## underdense amorphous InGaZnO4 of density 4.75 g/cm³, In atom (bonded to 5 O at 2.08 to 2.16 Å), defect-free, quenched sample 4
r²SCAN with semicore states results
remark: such values missed their lab check, which had only other elements; a learned potential made the glass
quadrupole coupling C_Q of ¹¹⁵In: 263 MHz